First-principles data

Cs2Pb(SeO3)2 (space group R-3m, no. 166) / r²SCAN / formation energy -1.38 eV per atom
SrRh2 (space group P63/mmc) / r²SCAN / volume 18.9 Å³ per atom
Ra2Cu(PO4)2 (space group C2/m, no. 12) / r2SCAN+U / field gradient Vzz (P) -1.81 ×10²¹ V/m² / field gradient's asymmetry (P) 0.83
NiCrN2 (space group I-42d, no. 122) / r²SCAN / colour CIELAB (L*) 75 / colour CIELAB (a*) -2 / colour CIELAB (b*) -2 / colour CIELAB (C*) 3
C9H14N2O2S (space group P-1, no. 2) / r2SCAN+rVV10 / distance to the next valence band 0.04 eV
Tl(HF)2(AsF6)F2 (space group P2_1/c, no. 14) / r2SCAN+rVV10 / electrons per atom (filled shells, As 4p) 0.9 / band centre from the valence band top (filled shells, As 4p) -4.85 eV / electrons per atom (filled shells, H 1s) 0.3 / band centre from the valence band top (filled shells, H 1s) -6.01 eV / electrons per atom (filled shells, F 2p) 5.5 / band centre from the valence band top (filled shells, F 2p) -2.01 eV
CsYTe3O8 (space group R-3, no. 148) / r²SCAN / distance to the next valence band 0.02 eV
AgN3O4 (space group Pbca, no. 61) / r²SCAN / formation energy 0.03 eV per atom
AuCrSe2 (space group R-3m, no. 166) / r²SCAN / electrons per atom (filled shells, Au 5d) 9.6 / band centre from the valence band top (filled shells, Au 5d) -3.28 eV / electrons per atom (filled shells, Cr 3d) 4.7 / band centre from the valence band top (filled shells, Cr 3d) -2.52 eV / electrons per atom (filled shells, Se 4p) 4.6 / band centre from the valence band top (filled shells, Se 4p) -3.46 eV
La2Rh3Pt (space group R-3m, no. 166) / r²SCAN / nearest neighbours (Rh–Pt) 2.71 Å / nearest neighbours (La–Rh) 3.18 Å
TiNbIn (space group C2/m) / r²SCAN / field gradient Vzz (Ti) 1.12 ×10²¹ V/m² / field gradient's asymmetry (Ti) 0.73 / quadrupole coupling size (Ti) 6.68 MHz / highest NQR line (Ti) 1.35 MHz / field gradient Vzz (Nb) 8.91 ×10²¹ V/m² / field gradient's asymmetry (Nb) 0.04
MnPd14Sn (space group P4/mmm, no. 123) / r²SCAN / volume 15.2 Å³ per atom
GaMo3S6 (space group Imm2, no. 44) / HSE / calculated band gap 1.71 eV
V2Ru5Ir (space group Amm2, no. 38) / r2SCAN + SOC / magnetic anisotropy constant 0.45 MJ/m³ / magnetic anisotropy energy 0.15 meV per magnetic atom / spin magnetisation 0.07 T
Hf3Ir2Si3 (space group Cmcm, no. 63) / r²SCAN / permittivity at 633 nm (ε1) 7.5 / permittivity at 633 nm (ε2) 18
Au3Zn (space group I4_1/acd, no. 142) / r²SCAN / resistivity times mean free path along worst axis 21.6 ×10⁻¹⁶ Ω m²
La2Si2O7 (space group P1) / r2SCAN shifted to the HSE06 gap / onset of direct absorption at 1 per μm 6.36 eV / calculated onset above band gap 0.20 eV / onset of direct absorption at 10 per μm 6.85 eV / direct absorption at 589 nm 0.00 per μm / efficiency of an ideal solar cell 0.5 μm thick by direct absorption 0.0 %
Sr2LaAu3 (space group Cmmm, no. 65) / r²SCAN / mean Bader charge (Sr) 1.35 e / mean Bader charge (La) 1.51 e / mean Bader charge (Au) -1.41 e
C8H24Cl6N2Re (space group Fm-3m) / r2SCAN+rVV10 / electron effective mass 48.00 electron masses
K3YSb2O6 (space group P-3m1, no. 164) / r²SCAN / hole mass (in the ab plane) 1.3 m_e / hole mass (along c) 1.7 m_e
C10H18O6Zn (space group P2_1/c, no. 14) / r2SCAN+rVV10 / mean Bader basin volume (Zn) 8.6 Å³ / mean Bader basin volume (H) 5.4 Å³ / mean Bader basin volume (C) 9.1 Å³ / mean Bader basin volume (O) 16.4 Å³
RbLiPuCl6 (space group P-31c, no. 163) / r2SCAN+rVV10 / energy above hull 27 meV/atom / cohesive energy 3.75 eV/atom / density 3.30 g/cm³ / formation energy with spin-orbit coupling -2.201 eV/atom
Ra2AgF8 (space group Immm) / r²SCAN / distance to the next valence band of its spin 0.12 eV
aluminum monotelluride (space group R3m, no. 160) / r2SCAN+rVV10 / distance to the next valence band 1.09 eV
Ce2Fe17C3 (space group R-3m, no. 166) / r²SCAN / resistivity times mean free path along worst axis 28.6 ×10⁻¹⁶ Ω m² / spin polarisation of current 54 %
YSc2Ag (space group Pnma, no. 62) / r²SCAN / states at the Fermi level 0.78 per eV per atom
MgCoPd6 (space group P4/mmm, no. 123) / r²SCAN / states at the Fermi level per eV per atom of its element (Co 3d) 1.23 / states at the Fermi level per eV per atom of its element (Pd 4d) 0.94
Ir3ZnB2 (space group Pmma) / r²SCAN (remark: metallic, and in good metals electrons carry most of the heat) / bulk over shear modulus 2.48 / longitudinal sound speed 4.95 km/s / transverse sound speed 2.53 km/s / mean sound speed 2.84 km/s / Debye temperature 371 K / minimum lattice thermal conductivity 1.1 W/(m K)
Tl2PbGeBr6 (space group P21/c) / r2SCAN+rVV10 / volume 32.5 Å³ per atom
LaYSc2 (space group Fm-3m, no. 225) / r²SCAN / unscreened plasma energy of free electrons 3.67 eV / lowest plasmon 11.86 eV / plasmonic quality −ε1/ε2 at 633 nm 0.13 / sunlight absorbed by an opaque piece 42 % / daylight through a 10 nm film 36 % / mean interband ε2 from 800 to 2500 nm 36
V2Ru5Ge (space group Pbam, no. 55), 99Ru Mössbauer spectrum / r²SCAN / mean isomer shift against Ru metal -0.13 mm/s
Ba2MgBi2 (space group Ibam, no. 72) / r2SCAN shifted to the HSE06 gap + SOC / refractive index at 589 nm (along a) 3.69 / refractive index at 589 nm (along b) 3.50 / refractive index at 589 nm (along c) 3.32